First-principles data

According to r2SCAN meta-GGA, orthorhombic Nd<sub>3</sub>SbO<sub>7</sub> in Cmcm, No. 63 has a 11 component of the elastic stiffness tensor in Voigt notation of 278 GPa, a 12 component of the elastic stiffness tensor in Voigt notation of 99.8 GPa, a 13 component of the elastic stiffness tensor in Voigt notation of 126 GPa, a 22 component of the elastic stiffness tensor in Voigt notation of 201 GPa, a 23 component of the elastic stiffness tensor in Voigt notation of 57.7 GPa and a 33 component of the elastic stiffness tensor in Voigt notation of 265 GPa.
According to r2SCAN meta-GGA, monoclinic Cu<sub>3</sub>O<sub>2</sub>F<sub>2</sub> in P2<sub>1</sub>/c, No. 14 has a 11 component of the elastic stiffness tensor in Voigt notation of 159 GPa, a 12 component of the elastic stiffness tensor in Voigt notation of 75.5 GPa, a 13 component of the elastic stiffness tensor in Voigt notation of 80.0 GPa, a 22 component of the elastic stiffness tensor in Voigt notation of 123 GPa, a 23 component of the elastic stiffness tensor in Voigt notation of 68.3 GPa and a 33 component of the elastic stiffness tensor in Voigt notation of 137 GPa.
At the r2SCAN meta-GGA level, monoclinic Ag<sub>4</sub>CdSi<sub>2</sub>S<sub>7</sub> in Cc, No. 9 shows a 11 component of the elastic stiffness tensor in Voigt notation of 74.3 GPa, a 12 component of the elastic stiffness tensor in Voigt notation of 36.6 GPa, a 13 component of the elastic stiffness tensor in Voigt notation of 47.4 GPa, a 22 component of the elastic stiffness tensor in Voigt notation of 65.5 GPa, a 23 component of the elastic stiffness tensor in Voigt notation of 41.2 GPa and a 33 component of the elastic stiffness tensor in Voigt notation of 82.7 GPa.
According to r2SCAN meta-GGA, triclinic BiInTa<sub>2</sub>O<sub>8</sub> in P-1, No. 2 has a 24 component of the elastic stiffness tensor in Voigt notation of 6.7 GPa, a 25 component of the elastic stiffness tensor in Voigt notation of -5.5 GPa, a 26 component of the elastic stiffness tensor in Voigt notation of -6.8 GPa, a 34 component of the elastic stiffness tensor in Voigt notation of -5.5 GPa, a 35 component of the elastic stiffness tensor in Voigt notation of -11.7 GPa and a 36 component of the elastic stiffness tensor in Voigt notation of -3.1 GPa.
According to r2SCAN meta-GGA, monoclinic Ca<sub>4</sub>Ta<sub>2</sub>O<sub>9</sub> in P2<sub>1</sub>/c, No. 14 has a 46 component of the elastic stiffness tensor in Voigt notation of 0.4 GPa.
According to r2SCAN meta-GGA, triclinic Zn<sub>2</sub>GaV<sub>3</sub>O<sub>11</sub> in P-1, No. 2 has a 44 component of the elastic stiffness tensor in Voigt notation of 43.2 GPa, a 55 component of the elastic stiffness tensor in Voigt notation of 33.8 GPa, a 66 component of the elastic stiffness tensor in Voigt notation of 41.3 GPa, a 14 component of the elastic stiffness tensor in Voigt notation of -2.7 GPa, a 15 component of the elastic stiffness tensor in Voigt notation of 4.2 GPa and a 16 component of the elastic stiffness tensor in Voigt notation of -7.3 GPa.
At the r2SCAN meta-GGA level, La2Pd5Pt5 in Pmmm shows a 11 component of the elastic stiffness tensor in Voigt notation of 273 GPa, a 12 component of the elastic stiffness tensor in Voigt notation of 122 GPa, a 13 component of the elastic stiffness tensor in Voigt notation of 113 GPa, a 22 component of the elastic stiffness tensor in Voigt notation of 263 GPa, a 23 component of the elastic stiffness tensor in Voigt notation of 130 GPa and a 33 component of the elastic stiffness tensor in Voigt notation of 251 GPa.
According to r2SCAN meta-GGA, monoclinic TbCuS<sub>2</sub> in P2<sub>1</sub>/c, No. 14 has a 44 component of the elastic stiffness tensor in Voigt notation of 49.0 GPa, a 55 component of the elastic stiffness tensor in Voigt notation of 41.0 GPa, a 66 component of the elastic stiffness tensor in Voigt notation of 56.2 GPa, a 15 component of the elastic stiffness tensor in Voigt notation of 6.5 GPa, a 25 component of the elastic stiffness tensor in Voigt notation of -0.2 GPa and a 35 component of the elastic stiffness tensor in Voigt notation of -7.8 GPa.